Calculated properties

## CdSnS2 in P4mm, at 1 GPa
rev-vdW-DF2 results
average volume per atom: 23.4 Å³/atom

## orthorhombic ordered Sc0.5Al0.5N in Pmn2_1, no. 31, ordered Pm structure with 50% unlike-atom pairs
SevenNet-l3i5 (machine-learned potential) results
average volume per atom: 12.2 Å³/atom

## cubic ordered Ge2.5Si0.5N4 in F-43m, no. 216, under biaxial strain of +3% in the (111) plane, other dimensions fixed
DFT (PBE) results
electron effective mass m*: 0.26 m_0

## rhombohedral CoNiSi4 in R-3m, no. 166
PW91 results
average volume per atom: 13.2 Å³/atom

## rhombohedral CdInAlO4 in R3m, no. 160, +1% [0001] uniaxial strain
DFT (PBE) results
strain energy: 0.673 meV per atom
axial stress under uniaxial loading (tensile positive): 1.817 GPa

## rhombohedral ordered Sn0.5Ge0.25Si0.25O2 in R3m, no. 160
HSE06@PBE results
computed energy gap: 4.40 eV

## monoclinic ZnAl6SiN8 in Pm, no. 6, -0.75% (010) biaxial strain
PET-OMat-S (machine-learned potential) results
average volume per atom: 10.5 Å³/atom

## tetragonal ordered Li0.8Na0.2F in I4/mmm, no. 139
mBJ results
electron effective mass m*: 0.83 m_0